SrHfO3 (Imma) was studied in SevenNet-l3i5 (machine-learned potential), where its formation energy equals -3.40 eV/atom. In experiments on SrHfO3 (monoclinic), the formation enthalpy is -1827 kJ/mol.
alpha-quartz-type GaAsO4 (P3121, trigonal) was studied in PBEsol, where its formation energy equals -1.48 eV/atom. In the lab, GaAsO4 (P3121) shows a formation enthalpy of -240.6 kcal/mol (298 K).
Ge3S2Se (P-3m1, trigonal) was studied in LDA, where its formation energy equals -0.30 eV/atom.
Within LDA, Mg2AsF (R3m, rhombohedral) is found to have a formation energy of -1.39 eV/atom.
4H-ZnS (P63mc starting geometry (form 2)) was studied in WC, where its formation energy equals -0.91 eV/atom. Experimentally, ZnS (sphalerite, F-43m) has a formation enthalpy of -205.98 kJ/mol (298.15 K).
Within PBE, SnGe2WO8 (Cmm2, orthorhombic) (remark: doubtful: it includes the strain energy of another functional's geometry) is found to have a formation energy of -1.60 eV/atom.
Within WC, Cs2CuScI6 (Fm-3m) (remark: doubtful: it includes the strain energy of another functional's geometry) is found to have a formation energy of -1.41 eV/atom.
PbGeCO (P3m1, trigonal) was studied in LDA (remark: doubtful: it includes the strain energy of another functional's geometry), where its formation energy equals -0.10 eV/atom.